Computed values

A Ge atom (in Cl2Ge; bonded to 2 Cl, and to Ge of the surface) of reacted GeCl4 (split into Cl2Ge (on Ge) and 2 × Cl (on Ge)) on adsorbate-free Ge(100) with buckled Ge-Ge dimers in a p(2×2) arrangement (θ = 0.78 nm⁻²) was studied in r²SCAN ΔSCF on r²SCAN+rVV10 geometries (remark: its lab check passed, but had no case like this; a 3p hole stands in for the 3d one; other products may be lower; less sure, as electrons probably drifted into a level that the hole pulls down), where its Ge 3d5/2 binding energy (referenced to the vacuum level of the adsorbate-free surface, calibrated to one measured line) equals 35.27 eV, its Ge 3d5/2 binding energy shift relative to the substrate peak equals 1.47 eV and its screening component of the substrate-referenced germanium 3d5/2 binding-energy shift equals 0.57 eV.
Within r²SCAN ΔSCF on r²SCAN+rVV10 geometries, a surface Ge atom (bonded to H and 2 Ge, and to F of the adsorbate; 1.4 Å below the adsorbate-free surface's top heavy atom) beside reacted XeF2 (split into Xe (with no bond to the surface), F (on Ge) and F (on Si)) on (100) surface of Si₀.₅Ge₀.₅ with each dimer capped by OH at silicon and H at germanium, the groups alternating sides along the row (θ = 0.82 nm⁻²) (remark: its lab check passed, but had no case like this; one random arrangement of the alloy; a 3p hole stands in for the 3d one; other products may be lower) is found to have a Ge 3d5/2 binding energy (referenced to the vacuum level of the adsorbate-free surface, calibrated to one measured line) of 34.47 eV, a Ge 3d5/2 binding energy shift relative to the substrate peak of 1.15 eV, a ΔBE_initial(Ge 3d5/2) vs. substrate peak of 0.65 eV and a screening component of the substrate-referenced germanium 3d5/2 binding-energy shift of 0.50 eV.